Calculated properties

Crystal; Symmetry; Case; Method; Remark; a_iso(⁹¹Zr) [MHz]
monoclinic ZrO2; P2_1/c; Ca_Zr-Si_Zr pair, charge -1, spin 1/2, about C1 symmetry, nucleus: Zr with 7 O at 2.03 to 2.24 Å, 2.22 Å from the atom with the most spin; PBEsol on HSE06 geometries; "this charge is never the stable one; the isotropic part is numerically unsure by about 3 MHz; the isotropic part lacks core polarization"; 6.49